1. Pd7Cu4Zn in P-3m1: r2SCAN intraband plasma frequency 4.06 eV, root-mean-square Fermi velocity 4.63 ×10⁵ m/s, product of resistivity and mean free path 15.7 ×10⁻¹⁶ Ω m², ω_p,min 3.64 eV, largest principal value of ω_p 4.80 eV, figure of merit ρλ along the optimal transport axis 13.4 ×10⁻¹⁶ Ω m²
2. HfV5Ga6 in Cmmm, No. 65: r2SCAN formation energy from the elements -0.31 eV/atom
3. Fr2Zn2S3 in C2/m, No. 12: r²SCAN+SOC valence-band spin splitting Δ_v 0.00 meV, linear spin-splitting coefficient for holes 0.00 eV Å, conduction-band spin splitting Δ_c 0.00 meV, conduction band spin splitting parameter α_c 0.00 eV Å
4. MgHgSi2P4 in I-4, No. 82: r2SCAN bulk-to-shear modulus ratio 1.99, compressional wave velocity 5.85 km/s, shear sound velocity 3.21 km/s, Debye sound velocity v_D 3.58 km/s, Debye temperature θ_D 387 K, minimum lattice thermal conductivity κ_min 0.90 W/m·K
5. CaZrPt2 in P4/mmm, No. 123: r2SCAN ε_2 at 3 eV excluding the intraband (Drude) term 6.8, ε_2 at 5 eV excluding the intraband (Drude) term 13
6. Tl2CrF5 in P4/mmm, No. 123: r²SCAN+U effective hole mass parallel to the ab plane 2.6 m₀, m_h* (∥ c) 3.8 m₀
7. RaCe2VO5 in Immm, No. 71: r²SCAN+U atomic volume 15.6 Å³ per atom
8. Fr2WF7 in C2/c: r²SCAN+U atomic volume 19.6 Å³ per atom
9. Ti2VB2 in P4/mbm: r2SCAN DOS at E_F 0.52 per eV per atom
10. MnNbVO6 in Pca2_1, No. 29: r²SCAN+U electron effective mass 4.10 m₀
11. Cs2Sr3I8 in C2/m, No. 12: r²SCAN+rVV10 atomic volume 53.6 Å³ per atom
12. Ca4PtGa3 in Pmm2, No. 25: r2SCAN DOS at the Fermi level (SOC included) 0.58 per eV per atom
13. HgTlAt in P4/nmm, No. 129: HSE06 calculated smallest direct gap 1.84 eV, calculated E_g^SOC 0.54 eV, calculated direct band gap with SOC 1.44 eV
14. C20H14F4I2N4O2 in P-1, No. 2: r²SCAN+rVV10 elastic stiffness constant C44 4.0 GPa, elastic stiffness constant C55 13.4 GPa, elastic stiffness constant C66 5.4 GPa, elastic stiffness constant C14 -1.3 GPa, elastic stiffness constant C15 -7.9 GPa, elastic stiffness constant C16 1.4 GPa
15. SrCaLa2Ni in P4/mmm, No. 123: r2SCAN bare intraband plasma frequency ħω_p 2.83 eV, lowest unscreened intraband plasma energy over electric-field directions 2.75 eV, position of the lowest plasmon resonance 9.47 eV, plasmonic quality factor −ε_1/ε_2 at 633 nm 0.39, total solar absorptance of an opaque surface 41 %, VLT (10 nm film) 33 %
16. Na2MgGeCl6 in R3: r2SCAN Mg–Cl nearest-neighbor distance 2.46 Å, Ge–Cl nearest-neighbor distance 2.59 Å, Na–Cl nearest-neighbor distance 2.73 Å